With HISS, we obtain for MgLa2GaN in P4/mmm a density of states within about 0.4 eV of the Fermi level of 0.235 states/eV per atom and a highest zone-centre vibration of the computed cell of 459.8 cm⁻¹.

With DFT-LDA, we obtain for TaMo3 in Immm a density of states within about 0.4 eV of the Fermi level of 0.532 states/eV per atom.

Calculations on Sc6Au4AlIn in I4/mmm with DFT (PBEsol) yield a density of states within about 0.4 eV of the Fermi level of 0.760 states/eV per atom, a shear modulus (Hill average) of 37.98 GPa, a Young's modulus (Hill average) of 101.2 GPa, an elastic constant C11 of 169.4 GPa, an elastic constant C12 of 45.64 GPa and an elastic constant C13 of 87.86 GPa.

With r2SCAN meta-GGA, we obtain for B7P2N3Sb2 in R3m a density of states within about 0.4 eV of the Fermi level of 0.134 states/eV per atom.